DFT results

HSE predicts that Mg_Al-Be_Al in wurtzite aluminum nitride [P6₃mc, no. 186] (charge -1, spin 1/2, about Cs symmetry, nucleus: Al with 4 N at 1.87 to 1.90 Å, 1.9 Å from the atom with the most spin, mean of 2 alike) has a ²⁷Al C_Q of 3.40 MHz, a η of 0.41, a spin density integrated over the atom's Voronoi cell of -0.002 electrons, a s contribution to the site's PAW-sphere spin magnetisation of -0.003 electrons, an integrated p spin density inside the atomic PAW sphere of -0.005 electrons and a d-orbital spin population in the atom's PAW sphere of 0.003 electrons.

DD-PBE0 on HSE06 geometries predicts that a complex of a vanadium substitutional on Si and an Al substitutional on Si in 4H-silicon carbide (4H polytype, charge -1, spin 1/2, on the hexagonal site of Si and the quasi-cubic site of Si, about Cs symmetry, nucleus: Al with 4 C at 1.97 to 2.00 Å, part of the defect, 3.09 Å from the atom with the most spin) has a ²⁷Al C_Q of 3.10 MHz and a spin density integrated over the atom's Voronoi cell of -0.003 electrons.

PBEsol on HSE06 geometries predicts that Al on Si's site next to P on Si's site in HfSiO4 [I41/amd] (charge -1, spin 1/2, about C1 symmetry, nucleus: Al with 4 O at 1.72 to 1.73 Å, part of the defect, 3.75 Å from the atom with the most spin) (remark: this charge is never the stable one) has a ²⁷Al C_Q of -9.45 MHz and a spin density integrated over the atom's Voronoi cell of 0.000 electrons.

r2SCAN on HSE06 geometries predicts that Ga_Al-C_Al in sapphire (alumina) (charge +3, spin 1, about C1 symmetry, nucleus: Al with 6 O at 1.83 to 2.00 Å, 3.26 Å from the atom with the most spin) (remark: the sign means little, as η is near 1) has a ²⁷Al C_Q of -3.30 MHz.

r2SCAN on HSE06 geometries predicts that Nb_Hf-Al_Hf in baddeleyite-type hafnium oxide (charge +1, spin 1/2, about C1 symmetry, nucleus: Al with 6 O at 1.84 to 2.09 Å, part of the defect, 2.07 Å from the atom with the most spin) (remark: a lower, rearranged state exists; the sign means little, as η is near 1) has a ²⁷Al C_Q of -5.61 MHz.

PBEsol on HSE06 geometries gives Al on La's site next to a vacancy of O in hexagonal La2O3 [P-3m1] (charge +1, spin 1/2, on the O site with 6 La at a mean 2.73 Å, about Cs symmetry, nucleus: Al with 4 O at 1.80 to 1.81 Å, part of the defect, 6.01 Å from the atom with the most spin) a ²⁷Al C_Q of 7.94 MHz and a spin density integrated over the atom's Voronoi cell of 0.008 electrons.

HSE gives Al_Si in zircon-type ZrSiO₄ (charge +1, spin 1, about C2 symmetry, nucleus: Al with 4 O at 1.68 to 1.79 Å, part of the defect, 1.79 Å from the atom with the most spin) (remark: a lower, rearranged state exists) a ²⁷Al C_Q of -19.4 MHz, a η of 0.29, a spin density integrated over the atom's Voronoi cell of -0.005 electrons, a s contribution to the site's PAW-sphere spin magnetisation of -0.005 electrons, an integrated p spin density inside the atomic PAW sphere of -0.011 electrons and a d-orbital spin population in the atom's PAW sphere of 0.003 electrons.